Calculated properties

r²SCAN on r²SCAN+rVV10 geometries gives an N atom (in C11H24N3Zr; bonded to 2 C and Zr; N-C 1.45 Å, N-Zr 2.06 Å) of reacted ZrCp(NMe2)3 (turned into C11H24N3Zr (with H from the slab, on O)) on β-Si3N4(0001) termination carrying 6.0 OH + 6.0 NH per nm² (coverage 0.67 × 10¹⁴ cm⁻²) (remark: the surface is metastable, as it has a lower form; other products may be lower) a Bader charge on N in the ground state of -1.27 e, a Bader charge on N in the core-hole state, including the charge of the hole of -1.20 e and a Bader electrons gained by the adsorbate upon core-hole creation (overestimates the charge transfer) of 0.09.
r²SCAN on r²SCAN+rVV10 geometries gives an N atom (bonded to 2 C and Hf) of intact adsorbed HfCp(NMe2)3 on bare (100)-oriented germanium surface with asymmetric dimers in a primitive (2×2) pattern (coverage 0.78 × 10¹⁴ cm⁻²) (remark: partly dissociated, with a bond stretched by over 18%) a Bader charge on N in the ground state of -1.28 e, a Bader charge on N in the core-hole state, including the charge of the hole of -1.19 e and a Bader electrons gained by the adsorbate upon core-hole creation (overestimates the charge transfer) of 0.33.
r2SCAN gives Al on Ga's site next to Mg on Ga's site in wurtzite GaN (P63mc) (charge -1, atom: N with 1 Al at 1.85 Å, 2 Ga at 1.91 to 1.92 Å and 1 Mg at 2.04 Å, 1.9 Å from the defect) a ground-state Bader charge of N of -1.93 e and a Δq_Bader(N) relative to the pristine bulk of -0.32 e.
r²SCAN on r²SCAN+rVV10 geometries gives an N atom (in C2H5N; bonded to 2 C, and to Cu of the surface) of the adsorbed product of the step NMe2* → MeN=CH2* + H* (earlier: NMe2 is adsorbed alone) on clean Cu(111) (coverage 1.14 × 10¹⁴ cm⁻²) (remark: the product may have lower forms) a Bader charge on N in the ground state of -1.25 e, a Bader charge on N in the core-hole state, including the charge of the hole of -1.22 e and a Bader electrons gained by the adsorbate upon core-hole creation (overestimates the charge transfer) of 0.89.
r²SCAN on r²SCAN+rVV10 geometries gives a surface N atom (bonded to 2 H and Si, and to Al of the adsorbate; donating an H bond to N; 0.4 Å below the adsorbate-free surface's top heavy atom) beside the adsorbed product of the step N-H* + AlCl3 → N-AlCl2* + HCl on NH2-terminated α-cristobalite SiO2(101) (4.9 NH2/nm²) (coverage 0.61 × 10¹⁴ cm⁻²) (remark: one of several forms of this termination; the surface is metastable, as it has a lower form; the product may have lower forms) a Bader charge on N in the ground state of -1.75 e and a Bader charge on N in the core-hole state, including the charge of the hole of -1.50 e.
r²SCAN on r²SCAN+rVV10 geometries predicts that an N atom (bonded to 2 C and Zr, and to Si of the surface) of intact adsorbed ZrCp(NMe2)3 on fluorine-passivated Si(100)-2×1 surface with a single F on every dimer atom (coverage 0.85 × 10¹⁴ cm⁻²) (remark: at best metastable, as a reacted form is lower) has a Bader charge on N in the ground state of -1.47 e, a Bader charge on N in the core-hole state, including the charge of the hole of -1.30 e and a Bader electrons gained by the adsorbate upon core-hole creation (overestimates the charge transfer) of 0.22.
r2SCAN predicts that an extra N atom in amorphous MoN (in one cell, at the most stable site, with nearby atoms Mo 2.08, Mo 2.10, Mo 2.10, Mo 2.19, Mo 2.26, Mo 2.34 Å away) (remark: a learned potential made the glass) has a q_Bader(N) of -1.49 e, a partial atomic volume Ω_N (rough estimate) of 3.1 Å³ and a max. host atom displacement (N moves most) of 0.26 Å.
r2SCAN gives the calcium-zirconium pair (Ca_Al–Zr_Al) in wurtzite aluminium nitride (q = 0) a Bader charge of one N atom 1.4 Å from the defect center of -2.06 e, a Bader charge of one N atom 2.1 Å from the defect center of -2.21 e, an average Bader charge of 2 N atoms 2.7 Å from the defect center of -2.31 e, an average Bader charge of 2 N atoms 3.2 Å from the defect center of -2.19 e, a Bader charge of one N atom 3.7 Å from the defect center of -2.32 e and a Bader charge of one Al atom 3.8 Å from the defect center of 2.39 e.